Sr2SnO4 (space group P42/ncm), Re substituting for Sn, 1 in 4 | HSE | substitution energy E$_{sub}$ 0.87 eV
Hf$_{2}$ZrSiC$_{4}$ (space group No. 156), $\mathrm{In_{Si}}$, 1 in 4 | HSE (remark: doubtful: it includes the strain energy of another functional's geometry) | substitution energy E$_{sub}$ 1.76 eV